Simulation summary

Si migration in bulk Ir; DFT (PBEsol) (remark: the same calculation in r2SCAN missed its lab check); migration energy of the Si–vacancy pair on Ir sites 1.87 eV